DFT results

Compound & Space group & System & Functional & Remark & Result & measured \\
\hline
ErRu2Si2 & I4/mmm & 99Ru Mössbauer spectrum & r2SCAN meta-GGA & - & Ru isomer shift relative to Ru metal -0.28 mm/s; Ru quadrupole coupling constant 0.48 mm/s; electric field gradient Vzz at Ru 6.25 ×10²¹ V/m²; Ru quadrupolar asymmetry parameter ηQ 0.00 & - \\
ZnInGaTeSe3 & P1 & - & r2SCAN+rVV10 & - & E_hull 19 meV per atom; cohesive energy of the solid 3.23 eV atom⁻¹; calculated density 5.37 g/cm^3; spin-orbit-corrected formation energy per atom -0.661 eV atom⁻¹ & - \\
Ni3GaAl2 & P4/mmm & - & r2SCAN meta-GGA & - & unscreened plasma frequency 6.85 eV; rms Fermi velocity ⟨v_F²⟩^(1/2) 7.30 ×10⁵ m/s; ρ0 × λ 7.81 ×10⁻¹⁶ Ω m²; minimum plasma frequency 6.56 eV; largest principal plasma frequency 7.00 eV; ρ0λ along the best axis 7.49 ×10⁻¹⁶ Ω m² & - \\
C8H8DyNO9 & P-1 & - & r2SCAN+rVV10 & - & elastic stiffness constant C24 6.4 GPa; elastic stiffness constant C25 0.1 GPa; elastic stiffness constant C26 -0.5 GPa; elastic stiffness constant C34 -18.5 GPa; elastic stiffness constant C35 10.7 GPa; elastic stiffness constant C36 -5.2 GPa & - \\
Sr2GaRuO6 & C2/m & - & r2SCAN meta-GGA & - & Bader partial charge averaged over Sr sites 1.63 e; Bader partial charge averaged over Ga sites 2.05 e; Bader partial charge averaged over Ru sites 2.11 e; Bader partial charge averaged over O sites -1.24 e & - \\
DyAuIn & P-62m & - & r2SCAN meta-GGA & - & nearest-neighbour bond length d(Au–In) 2.82 angstrom; nearest-neighbour bond length d(Dy–Au) 3.06 angstrom & - \\
CaIrIn & Pnma & - & r2SCAN meta-GGA & - & reflectance (λ = 450 nm) 57 %; reflectance (λ = 550 nm) 59 %; reflectance (λ = 633 nm) 57 %; reflectance (λ = 650 nm) 58 % & - \\
SrLaIn6 & Pmm2 & - & r2SCAN meta-GGA & - & spectral extent of optical hyperbolicity 0.00 eV; mean ε2 over 800–2500 nm (interband only, no Drude term) 47 & - \\
Mg5AuGa4 & P4/mmm & - & r2SCAN meta-GGA & - & mean Mg Bader volume 6.4 Å^3; mean Au Bader volume 31.6 Å^3; mean Ga Bader volume 30.1 Å^3 & - \\
Ba4SrNb3O12 & Im-3m & - & r2SCAN meta-GGA & - & Nb quadrupolar asymmetry parameter ηQ 0.00; abs(CQ) for Nb 204 MHz; highest nuclear quadrupole resonance frequency of niobium 33.9 MHz & - \\
Li2PbSiS4 & I-42m & - & r2SCAN meta-GGA & - & calculated energy gap 2.65 eV & band gap 2.51 eV (tetragonal) \\
Ca2NiB10 & Pbam & - & r2SCAN meta-GGA & - & L* value 74; a* value -3; yellowness (b*) 7; colour coordinate C* (CIELAB) 7 & - \\
BaSrCu10 & Pmmm & - & r2SCAN meta-GGA & - & number of electrons in occupied 5p states per Ba atom 6.0; mean energy of the filled barium 5p states measured from the Fermi level -13.55 eV; number of electrons in occupied 3d states per Cu atom 9.8; mean energy of the filled copper 3d states measured from the Fermi level -3.06 eV & - \\
Hf6CN2 & P-31m & - & r2SCAN meta-GGA & metallic, and in good metals electrons carry most of the heat & bulk-to-shear modulus ratio 2.35; P-wave velocity VP 4.56 km s⁻¹; shear wave velocity 2.38 km s⁻¹; average elastic wave velocity vm 2.66 km s⁻¹; Debye temperature θD 316 K; glass limit of κ_lat 0.82 W m⁻¹ K⁻¹ & - \\
Y4GeTe2S & P2/m & - & r2SCAN+rVV10 & - & volume-normalized absorption cross section of a small nanosphere in water (400–700 nm) 16 μm²/μm³; volume-normalized absorption cross section of a small nanosphere in water (700–1350 nm) 12 μm²/μm³ & - \\
Sr2Ga2Si & C2/m & - & r2SCAN meta-GGA & - & density of states at the Fermi level 0.30 per eV per atom & - \\
AgMgPdF6 & C2/c & - & r2SCAN meta-GGA & - & elastic stiffness constant C44 19.5 GPa; elastic stiffness constant C55 15.0 GPa; elastic stiffness constant C66 16.8 GPa; elastic stiffness constant C15 -3.6 GPa; elastic stiffness constant C25 8.7 GPa; elastic stiffness constant C35 0.8 GPa & - \\
Am2Zr7O16 & R-3 & - & HSE06 hybrid DFT & - & calculated direct band gap 1.27 eV & - \\
C24H24O2S6 & P-1 & - & r2SCAN+rVV10 & - & rate of change of the band gap with pressure -107 meV/GPa; calculated slope of Eg versus the natural logarithm of volume 1.17 eV; calculated direct-gap volume deformation potential aV 0.99 eV; bulk modulus of elasticity 10.9 GPa & - \\
Au6Ga & R-3 & - & r2SCAN meta-GGA & - & calculated energy gap 0.00 eV & - \\
CoGa2 & I4/mmm & - & r2SCAN meta-GGA & - & number of electrons in occupied 3d states per Co atom 8.0; mean energy of the filled cobalt 3d states measured from the Fermi level -1.69 eV; number of electrons in occupied 4s states per Ga atom 1.1; mean energy of the filled gallium 4s states measured from the Fermi level -6.61 eV; number of electrons in occupied 4p states per Ga atom 2.1; mean energy of the filled gallium 4p states measured from the Fermi level -3.70 eV & - \\
Fe2CoPt & P4/mmm & - & r2SCAN meta-GGA & - & nearest-neighbour bond length d(Fe–Co) 2.46 angstrom; nearest-neighbour bond length d(Fe–Pt) 2.66 angstrom & - \\
Se2F & P1 & - & r2SCAN+rVV10 & - & bulk elastic modulus 18 GPa & - \\
Cs2Na2TiTe4 & C222 & - & r2SCAN+rVV10 & - & number of electrons in occupied 5p states per Te atom 4.9; centroid of the occupied Te 5p PDOS (E_VBM = 0) -1.48 eV & - \\
KTlZnCl6 & P312 & - & r2SCAN+rVV10 & - & number of electrons in occupied 3p states per K atom 6.0; centroid of the occupied K 3p PDOS (E_VBM = 0) -10.98 eV; number of electrons in occupied 6s states per Tl atom 1.0; centroid of the occupied Tl 6s PDOS (E_VBM = 0) -5.61 eV; number of electrons in occupied 6p states per Tl atom 1.3; number of electrons in occupied 3d states per Zn atom 10 & - \\
C15H13NO7S & P-1 & - & r2SCAN+rVV10 & - & E_form -0.24 eV atom⁻¹ & - \\
Rb6ZrF12 & R-3 & - & r2SCAN meta-GGA & - & number of electrons in occupied 4p states per Rb atom 6.0; mean energy of the filled rubidium 4p states measured from the Fermi level -7.99 eV; number of electrons in occupied 4d states per Zr atom 1.5; mean energy of the filled zirconium 4d states measured from the Fermi level -4.05 eV; number of electrons in occupied 2p states per F atom 5.6; mean energy of the filled fluorine 2p states measured from the Fermi level -2.37 eV & - \\
LaMg4Si2 & P42/mnm & - & r2SCAN meta-GGA & - & nearest-neighbour bond length d(Mg–Si) 2.74 angstrom; nearest-neighbour bond length d(La–Si) 3.25 angstrom & - \\
Rb3CmV2O8 & P-3m1 & - & r2SCAN meta-GGA & - & number of electrons in occupied 3d states per V atom 3.0; centroid of the occupied V 3d PDOS (E_VBM = 0) -3.49 eV; number of electrons in occupied 2p states per O atom 4.9; centroid of the occupied O 2p PDOS (E_VBM = 0) -2.44 eV & - \\
C13H11ClN2OPt & P-1 & - & r2SCAN+rVV10 & - & atomisation energy per atom including spin-orbit effects 5.11 eV atom⁻¹ & - \\
Ti2Rh5Si & Pbam & - & r2SCAN meta-GGA & - & optical dielectric constant (real part, 633 nm) 18; imaginary part of the dielectric function at 633 nm 31 & - \\
Tl3La2CeSe6 & C2/m & - & r2SCAN+rVV10 & - & nearest-neighbour bond length d(Ce–Se) 2.98 angstrom; nearest-neighbour bond length d(La–Se) 3.01 angstrom; nearest-neighbour bond length d(Tl–Se) 3.32 angstrom & - \\